Simulation summary

Task: estimate the DFT-HSE06 result for Lu2Sn2O7 (space group Imma, orthorhombic).
Answer: heat of formation -2.52 eV per atom

Q: What does r2SCAN+U give for RaNiO(O2) (space group Cmc2_1, orthorhombic) (no spin)?
A: The heat of formation is -1.42 eV per atom.

Q: What does DFT-r2SCAN give for Mg4Ni9Ge6 (space group P6/mmm, hexagonal)?
A: The heat of formation is -0.28 eV per atom.

Task: estimate the DFT-r2SCAN result for Li3GeSb3Te7 (space group P3m1, trigonal).
Answer: heat of formation -0.41 eV per atom

Task: estimate the DFT-HSE06 result for HgCd3As2I3 (space group Pa-3, cubic).
Answer: heat of formation -0.40 eV per atom

Task: estimate the DFT-r2SCAN result for Ti2WTl (space group Fm-3m).
Answer: heat of formation 0.10 eV per atom

Q: What does r2SCAN+rVV10 give for ZnSi2Te (space group R3m, rhombohedral)?
A: The heat of formation is -0.07 eV per atom.

Task: estimate the rev-vdW-DF2 result for Pd3Sb2Te2 (space group R-3m, rhombohedral).
Answer: heat of formation -0.35 eV per atom

Task: estimate the DFT-r2SCAN result for B2 CoBe (no spin).
Answer: heat of formation -0.16 eV per atom

Task: estimate the DFT-r2SCAN result for Nd2Cd6O9 (space group P-31m).
Answer: heat of formation -1.83 eV per atom

Task: estimate the DFT-HSE06 result for K4ZnSeS2 (space group P2_1/c, monoclinic).
Answer: heat of formation -1.13 eV per atom

Task: estimate the DFT-r2SCAN result for RaLa4Ti4O15 (space group P-3c1, trigonal).
Answer: heat of formation -3.55 eV per atom

Task: estimate the r2SCAN+U result for MgFe2PdO6 (space group R3, rhombohedral).
Answer: heat of formation -1.63 eV per atom

Q: What does r2SCAN+rVV10 give for Cs4In2BiSb3 (space group Cmcm)?
A: The heat of formation is -0.53 eV per atom.

Task: estimate the r2SCAN+rVV10 result for BaAg3Se3 (space group Cmcm, orthorhombic).
Answer: heat of formation -0.67 eV per atom

Q: What does rev-vdW-DF2 give for β-SnS?
A: The heat of formation is -0.53 eV per atom.
In the lab, SnS (Pnma) shows a formation enthalpy of -100 kJ/mol, or -0.5182 eV/atom (298 K).

Q: What does DFT-HSE06 give for CuSbTeS (space group P3m1, trigonal)?
A: The heat of formation is -0.17 eV per atom.

Q: What does r2SCAN+rVV10 give for KZn4As2P (space group R-3m, rhombohedral)?
A: The heat of formation is -0.36 eV per atom.

Q: What does DFT-r2SCAN give for Fe2Pd (space group P4/nmm, tetragonal)?
A: The heat of formation is -0.09 eV per atom.

Task: estimate the r2SCAN+D4 result for hexagonal Ge2Sb2Te5.
Answer: heat of formation -0.07 eV per atom
Experiment gives Ge2Sb2Te5 (P-3m1) a formation enthalpy of -96.16 kJ/mol (layered tetradymite-like, 298 K, silver-saturated, extrapolated from 455-505 K, EMF of galvanic cells).

Q: What does DFT-HSE06 give for MgGa2N2 (space group R-3m, rhombohedral)?
A: The heat of formation is -0.55 eV per atom.

Task: estimate the r2SCAN+rVV10 result for PbSn2PoTe2 (space group Pnma, orthorhombic).
Answer: heat of formation -0.27 eV per atom

Task: estimate the DFT-HSE06 result for KCaVO4 (space group P-1) (no spin).
Answer: heat of formation -2.67 eV per atom

Q: What does HSE06+D3 give for AgAlP2S6 (space group P-31c, trigonal)?
A: The heat of formation is -0.53 eV per atom.

Q: What does r2SCAN+rVV10 give for ordered Ba0.8Sr0.2SnO3 (space group P4/mmm, tetragonal)?
A: The heat of formation is -2.55 eV per atom.

Q: What does r2SCAN+rVV10 give for ZrSe2 (space group Fd-3m)?
A: The heat of formation is -1.56 eV per atom.

Task: estimate the r2SCAN+U result for MnFe3O4 (space group P-1).
Answer: heat of formation -1.56 eV per atom

Q: What does DFT-r2SCAN give for ordered Mg0.125Zn0.875O (space group F-43m, cubic)?
A: The heat of formation is -1.78 eV per atom.

Task: estimate the DFT-r2SCAN result for AlN (space group Pmn21).
Answer: heat of formation -1.60 eV per atom
Experimentally, AlN (hexagonal, P63mc) has a formation enthalpy of -318 kJ/mol (298 K).

Q: What does DFT-r2SCAN give for Mg4RhPtAgCd (space group P4/mmm, tetragonal)?
A: The heat of formation is -0.44 eV per atom.

Q: What does DFT-r2SCAN give for ThMo2O8 (space group P-3m1)?
A: The heat of formation is -2.65 eV per atom.
As measured, ThMo2O8 (phase not stated) has a formation enthalpy of -2742.2 kJ/mol, or -2.5837 eV/atom (298.15 K, solution calorimetry).

Task: estimate the r2SCAN+D4 result for HfNbBi2 (space group P4mm).
Answer: heat of formation -0.17 eV per atom